{"formula": "OH-terminated amorphous SiO₂ (4.1 OH nm⁻²)", "case": "reaction [CH3O3S]* + MoO2Cl2 → Cl* + [CH3O3S]MoO2Cl at a full inhibitor layer of methanesulfonic acid (bound by MeSO3H + OH* → CH3SO3* + H2O; 3.4 per nm²), less one molecule per cell,, 1.45 nm² cell", "xc": "ωB97M-V//r2SCAN+rVV10", "remark": "not checked against measurements; one patch of a glass that a learned potential made; the slab has a lower form", "transition-state energy referenced to the reactants at infinite separation [eV]": 0.70, "activation barrier from the adsorbed state [eV]": 1.44, "reaction energy from the separated reactants to the adsorbed products [eV]": -0.53, "E(separated products) − E(separated reactants) [eV]": 0.45}
{"formula": "bare TiN(100) surface", "case": "reaction SiH2I2 → SiH2I* + I* at a full inhibitor layer of aniline (bound by aniline → C6H6N* + ½ H2; 4.5 per nm²), less one molecule per cell,, 1.78 nm² cell", "xc": "rev-vdW-DF2//r2SCAN+rVV10", "remark": "not checked against measurements; an unconfirmed saddle", "transition-state energy referenced to the reactants at infinite separation [eV]": -0.34, "activation barrier from the adsorbed state [eV]": 0.35}
{"formula": "OH-terminated amorphous Al₂O₃ (7.2 OH nm⁻²)", "case": "reaction O-[C3H9Si]* + WCl5 → O-WCl4* + [C3H9Si]Cl at a full inhibitor layer of (dimethylamino)trimethylsilane (bound by SiMe3(NMe2) + H* → SiC3H9* + C2H7N; 2.7 per nm²), less one molecule per cell,, 1.11 nm² cell", "xc": "optB88-vdW//r2SCAN+rVV10", "remark": "not checked against measurements; one patch of a glass that a learned potential made; the slab has a lower form", "transition-state energy referenced to the reactants at infinite separation [eV]": -0.17, "activation barrier from the adsorbed state [eV]": 1.52, "reaction energy from the separated reactants to the adsorbed products [eV]": -1.76, "E(separated products) − E(separated reactants) [eV]": -1.15}
{"formula": "OH-terminated amorphous HfO₂ (6.7 OH nm⁻²)", "case": "reaction O-H* + MoCl5 → O-MoCl4* + HCl at a full inhibitor layer of butylphosphonic acid (bound by BuPO3H2 + OH* → PC4H10O3* + H2O; 3.3 per nm²), 1.19 nm² cell", "xc": "HSE06-D3(BJ)//r2SCAN+rVV10", "remark": "not checked against measurements; a higher saddle may lie on the way; an unconfirmed saddle; one patch of a glass that a learned potential made", "transition-state energy referenced to the reactants at infinite separation [eV]": -0.03, "activation barrier from the adsorbed state [eV]": 0.68, "inhibitor-induced shift in transition-state energy (inhibited minus uninhibited surface, each at its best site) [eV]": 2.33}
{"formula": "bare Ru(0001) surface", "case": "reaction [C6H5N]H* + Ta(NMe2)5 → [C6H5N]Ta(NMe2)4* + HNMe2 (Ta(NMe2)5 = pentakis(dimethylamido)tantalum) at a full inhibitor layer of aniline (bound by aniline → C6H6N* + ½ H2; 1.9 per nm²), 1.57 nm² cell", "xc": "optB88-vdW//r2SCAN+rVV10", "remark": "not checked against measurements", "transition-state energy referenced to the reactants at infinite separation [eV]": -0.06, "activation barrier from the adsorbed state [eV]": 1.17, "reaction energy from the separated reactants to the adsorbed products [eV]": -0.70, "E(separated products) − E(separated reactants) [eV]": -0.39}
{"formula": "organosilicate glass (SiCOH) with two methyl groups to three Si (modelled as Si27C18O45H54)", "case": "reaction Si-O + HCl → Si-Cl + H-O of one molecule with one Si-O bond, at one 1.62 Å bond picked as typical, with the attacked Si bonded to 4 O, and the leaving O to 2 Si at an angle of 145° to the bond", "xc": "r2SCAN+rVV10", "remark": "barely checked against measurements; the glass is a bond-switching model; probably about 0.2 eV too low, to judge by coupled cluster on molecules", "saddle-point energy (isolated molecule + pristine glass taken as zero) [eV]": 1.25, "reaction barrier measured from the molecule's most stable state beside the bond [eV]": 1.65}
{"formula": "amorphous Si₂N₂O network", "case": "reaction Si-N + NH3 → Si-NH2 + H-N of one molecule with one Si-N bond, at one 1.87 Å bond picked for a low product, with the attacked Si bonded to 1 O and 3 N, and the leaving N to 3 Si at angles of 89° and 153° to the bond", "xc": "r2SCAN+rVV10", "remark": "barely checked against measurements; a learned potential made the glass; probably about 0.2 eV too low, to judge by coupled cluster on molecules; the highest of 2 saddles", "saddle-point energy (isolated molecule + pristine glass taken as zero) [eV]": 0.52, "reaction barrier measured from the molecule's most stable state beside the bond [eV]": 1.02}
{"formula": "a-Si₃N₄ with 4.3 NH₂/nm² and 4.3 NH/nm²", "case": "reaction N-H* + Ru(EtCp)2 → N-Ru(EtCp)* + EtCpH (Ru(EtCp)2 = bis(ethylcyclopentadienyl)ruthenium) at a full inhibitor layer of 2,2,6,6-tetramethyl-3,5-heptanedione (enol) (bound by Hthd + NH2* → C11H19O2* + NH3; 1.7 per nm²), 1.16 nm² cell", "xc": "rev-vdW-DF2//r2SCAN+rVV10", "remark": "not checked against measurements; from a constrained structure, not a true saddle; its edge-sharing tetrahedra may be unusually reactive; one patch of a glass that a learned potential made; the slab has a lower form", "transition-state energy referenced to the reactants at infinite separation [eV]": 7.65, "activation barrier from the adsorbed state [eV]": 8.38, "inhibitor-induced shift in transition-state energy (inhibited minus uninhibited surface, each at its best site) [eV]": 6.02}
{"formula": "bare W(110) surface", "case": "reaction [CH2O]* + HfCp2Me2 → Me* + [CH2O]Hf(C5H5)2Me* (HfCp2Me2 = bis(cyclopentadienyl)dimethylhafnium) at a full inhibitor layer of trimethoxy(propyl)silane (bound by Si(nPr)(OMe)3 → SiC5H13O2* + CH2O* + ½ H2; 2.0 per nm²), 1.48 nm² cell", "xc": "rev-vdW-DF2//r2SCAN+rVV10", "remark": "not checked against measurements; an unconfirmed saddle", "transition-state energy referenced to the reactants at infinite separation [eV]": 0.98, "activation barrier from the adsorbed state [eV]": 1.70}
{"formula": "bare Pt(111) surface", "case": "reaction Hf(NMe2)4 → C8H23HfN4* + H* (by C-H scission; Hf(NMe2)4 = tetrakis(dimethylamido)hafnium) at a full inhibitor layer of aniline (bound by aniline → aniline*; 1.8 per nm²), less one molecule per cell,, 1.67 nm² cell", "xc": "r2SCAN+rVV10", "remark": "not checked against measurements", "transition-state energy referenced to the reactants at infinite separation [eV]": -1.73, "activation barrier from the adsorbed state [eV]": 1.00, "inhibitor-induced shift in transition-state energy (inhibited minus uninhibited surface, each at its best site) [eV]": 1.80, "reaction energy from the separated reactants to the adsorbed products [eV]": -2.27}
{"formula": "OH-terminated amorphous TiO₂ (4.1 OH nm⁻²)", "case": "reaction O-H* + Ru(EtCp)2 → O-Ru(EtCp)* + EtCpH (Ru(EtCp)2 = bis(ethylcyclopentadienyl)ruthenium) at a full inhibitor layer of butanethiol (bound by BuSH + OH* → C4H9S* + H2O; 2.7 per nm²), 1.46 nm² cell", "xc": "rev-vdW-DF2//r2SCAN+rVV10", "remark": "not checked against measurements; an unconfirmed saddle; one patch of a glass that a learned potential made", "transition-state energy referenced to the reactants at infinite separation [eV]": 1.56, "activation barrier from the adsorbed state [eV]": 2.38, "inhibitor-induced shift in transition-state energy (inhibited minus uninhibited surface, each at its best site) [eV]": 1.11}
{"formula": "bare Mo(110)", "case": "reaction SiH2(NEt2)2 → SiH(NEt2)2* + H* (SiH2(NEt2)2 = bis(diethylamino)silane) at a full inhibitor layer of aniline (bound by aniline → C6H6N* + ½ H2; 2.6 per nm²), 1.54 nm² cell", "xc": "rev-vdW-DF2//r2SCAN+rVV10", "remark": "not checked against measurements", "transition-state energy referenced to the reactants at infinite separation [eV]": 1.02, "activation barrier from the adsorbed state [eV]": 1.70}
{"formula": "bare Co(0001) surface", "case": "reaction C6H6N* + H2O → aniline + OH* at a full inhibitor layer of aniline (bound by aniline → C6H6N* + ½ H2; 2.0 per nm²), 1.47 nm² cell", "xc": "r2SCAN+rVV10", "remark": "this method missed its lab check on layers' densities and losses; an unconfirmed saddle; the reference surface isn't in its lowest form; the saddle covers only part of the step; the top comes before the co-reactant splits", "transition-state energy referenced to the reactants at infinite separation [eV]": -0.39}
{"formula": "bare Cu(111) surface", "case": "reaction Hf(NMe2)4 → C8H23HfN4* + H* (by C-H scission; Hf(NMe2)4 = tetrakis(dimethylamido)hafnium) at a full inhibitor layer of butylphosphonic acid (bound by BuPO3H2 → PC4H10O3* + ½ H2; 5.4 per nm²), less one molecule per cell,, 1.48 nm² cell", "xc": "rev-vdW-DF2//r2SCAN+rVV10", "remark": "not checked against measurements; a surface atom is drawn up, over an unknown barrier; from a constrained structure, not a true saddle; the inhibitors move aside, over an unknown barrier; the reference layer relaxed to a lower form", "transition-state energy referenced to the reactants at infinite separation [eV]": 2.72, "activation barrier from the adsorbed state [eV]": 3.18}
{"formula": "amorphous ZrO2", "case": "reaction Zr-O + H2 → Zr-H + H-O of one molecule with one Zr-O bond, at one 2.02 Å bond picked as typical, with the attacked Zr bonded to 7 O, and the leaving O to 3 Zr at angles of 107° and 145° to the bond", "xc": "r2SCAN on r2SCAN+rVV10 geometries", "remark": "barely checked against measurements; a learned potential made the glass; other bonds change too; probably about 0.2 eV too low, to judge by coupled cluster on molecules; the search is unsure in glasses with a metal; the attacked bond doesn't fully break", "saddle-point energy (isolated molecule + pristine glass taken as zero) [eV]": 2.37}
{"formula": "phosphosilicate glass with one P to eight Si (modelled as Si32P4O74)", "case": "reaction P-O + HCl → P-Cl + H-O of one molecule with one P-O bond, at one 1.58 Å bond picked for a low transition state, with the attacked P bonded to 4 O, and the leaving O to 1 P and 1 Si at an angle of 137° to the bond", "xc": "rev-vdW-DF2 on r2SCAN+rVV10 geometries", "remark": "barely checked against measurements; the glass is a bond-switching model; other bonds change too; probably about 0.2 eV too low, to judge by coupled cluster on molecules; the highest of 2 saddles", "saddle-point energy (isolated molecule + pristine glass taken as zero) [eV]": 1.15, "reaction barrier measured from the molecule's most stable state beside the bond [eV]": 1.23}